Computed values

crystal  case  functional  Ir-O bond length in the transition state (breaking bond) [Å]  TS imaginary mode frequency with a frozen slab (absolute value) [1/cm]  net adsorbate charge at the transition state from Bader analysis [e]  zero-point energy contribution to the forward activation barrier [eV]
surface step Ir(acac)(CO)$_{2}$* → Ir(CO)$_{2}$* + acac* on the iridium (211) surface predosed with 5.5 H per nm²  1.82 nm² cell, acac: acetylacetonate  rev-vdW-DF2  3.05  59  -0.32  -0.04